{"compound": "phenacite-type Zn2GeO4", "method": "r2SCAN+D3(BJ)-ATM", "enthalpy of formation [eV atom⁻¹]": -1.75}
{"compound": "Ti2Te3", "space_group": "C2/m, no. 12", "method": "DFT-PBEsol", "enthalpy of formation [eV atom⁻¹]": -0.75}
{"compound": "Pt2PdSe6", "space_group": "P-31m, no. 162", "method": "PET-OMat-S (machine-learned potential)", "remark": "doubtful: it includes the strain energy of another functional's geometry", "enthalpy of formation [eV atom⁻¹]": -0.36}
{"compound": "Ti5CrSi2", "space_group": "P-4m2", "method": "DFT-r2SCAN", "enthalpy of formation [eV atom⁻¹]": -0.36}
{"compound": "TaRh3", "space_group": "P63/mmc", "method": "TM", "remark": "doubtful: it includes the strain energy of another functional's geometry", "enthalpy of formation [eV atom⁻¹]": -0.58}
{"compound": "Zr3Ti3FeSe2", "space_group": "P31m, no. 157", "method": "PET-OMat-S (machine-learned potential)", "enthalpy of formation [eV atom⁻¹]": -0.62}
{"compound": "Mg6Ir2Rh", "space_group": "P-3m1, no. 164", "method": "PET-OMAD-S (machine-learned potential)", "enthalpy of formation [eV atom⁻¹]": -0.28}
{"compound": "CsC2N5", "space_group": "C2/c", "method": "DFT-HSE06", "remark": "doubtful: it relaxed to a cell whose proportions differ from the given one's by over 8%", "enthalpy of formation [eV atom⁻¹]": 0.09}
{"compound": "La3GdCd12", "space_group": "P-6m2", "method": "MACE-MPA-0 (machine-learned potential)", "enthalpy of formation [eV atom⁻¹]": -0.31}
{"compound": "MgRuCoSi", "space_group": "F-43m, no. 216", "method": "BEEF-vdW", "remark": "doubtful: it includes the strain energy of another functional's geometry", "enthalpy of formation [eV atom⁻¹]": -0.32}
{"compound": "hexagonal perovskite Ba5Ta4O15", "method": "DFT-r2SCAN", "enthalpy of formation [eV atom⁻¹]": -3.31}
{"compound": "NaHgSe", "space_group": "C2/m, no. 12", "method": "DFT-HSE06", "enthalpy of formation [eV atom⁻¹]": -0.69}
{"compound": "Sr4IrAu", "space_group": "P4/mmm, no. 123", "method": "PET-OMat-S (machine-learned potential)", "enthalpy of formation [eV atom⁻¹]": -0.36}
{"compound": "Ti4SiN2", "space_group": "Cmcm, no. 63", "method": "vdW-DF3-opt2", "remark": "doubtful: it includes the strain energy of another functional's geometry", "enthalpy of formation [eV atom⁻¹]": -1.46}
{"compound": "RhCo", "space_group": "P2/m, no. 10", "method": "DFT-PBEsol", "enthalpy of formation [eV atom⁻¹]": 0.08}
{"compound": "CaAu3Sn3", "space_group": "P21/m", "method": "DFT-r2SCAN", "enthalpy of formation [eV atom⁻¹]": -0.35}
{"compound": "CuCdHgAlS4", "space_group": "I-4, no. 82", "method": "DFT-PBEsol", "enthalpy of formation [eV atom⁻¹]": -0.61}
{"compound": "PtPd3Te5Se3", "space_group": "P1", "method": "OFR2", "remark": "doubtful: it includes the strain energy of another functional's geometry", "enthalpy of formation [eV atom⁻¹]": -0.37}
{"compound": "Hf7Zr3", "space_group": "Immm, no. 71", "method": "DFT-r2SCAN", "enthalpy of formation [eV atom⁻¹]": 0.05}
{"compound": "Sr3Au4Cu2", "space_group": "C2/m", "method": "DFT-HSE06", "remark": "doubtful: it includes the strain energy of another functional's geometry", "enthalpy of formation [eV atom⁻¹]": -0.53}
{"compound": "InAu3Sn", "space_group": "Pmmn, no. 59", "method": "DFT-r2SCAN", "enthalpy of formation [eV atom⁻¹]": -0.14}
{"compound": "RaCd2As2", "space_group": "P-3m1, no. 164", "method": "DFT-r2SCAN", "enthalpy of formation [eV atom⁻¹]": -0.74}
{"compound": "Hf3MoRu2", "space_group": "P4/mmm", "method": "MS-B86bl", "remark": "doubtful: it includes the strain energy of another functional's geometry", "enthalpy of formation [eV atom⁻¹]": -0.56}
{"compound": "BaPt2In", "space_group": "P63/mmc, no. 194", "method": "optPBE-vdW", "remark": "doubtful: it includes the strain energy of another functional's geometry", "enthalpy of formation [eV atom⁻¹]": -0.69}
{"compound": "LaCu2SnSb", "space_group": "P4/nmm, no. 129", "method": "DFT-HSE06", "remark": "doubtful: it includes the strain energy of another functional's geometry", "enthalpy of formation [eV atom⁻¹]": -0.67}
{"compound": "Ba2Pt6AlP", "space_group": "R-3m, no. 166", "method": "DFT-HSE06", "remark": "doubtful: it includes the strain energy of another functional's geometry", "enthalpy of formation [eV atom⁻¹]": -0.96}
{"compound": "CoNi3Cu2", "space_group": "P4mm, no. 99", "method": "DFT-r2SCAN", "enthalpy of formation [eV atom⁻¹]": 0.06}
{"compound": "Fr2ScAgCl6", "space_group": "Fm-3m", "method": "PET-MAD-S 1.6+D3(BJ) (machine-learned potential)", "enthalpy of formation [eV atom⁻¹]": -2.16}
{"compound": "Ca5Zn4Ge", "space_group": "P4/mmm, no. 123", "method": "r2SCAN+SOC", "remark": "doubtful: it includes the strain energy of another functional's geometry", "enthalpy of formation [eV atom⁻¹]": -0.30}
{"compound": "Tl2TeCl2Br4", "space_group": "C2/m, no. 12", "method": "DFT-PBEsol", "enthalpy of formation [eV atom⁻¹]": -0.77}
{"compound": "Ti2Pd2InBi", "space_group": "I-42d, no. 122", "method": "MS1", "remark": "doubtful: it includes the strain energy of another functional's geometry", "enthalpy of formation [eV atom⁻¹]": -0.52}
{"compound": "Pd6Ag2B", "space_group": "Fm-3m, no. 225", "method": "DFT-PBEsol", "enthalpy of formation [eV atom⁻¹]": -0.17}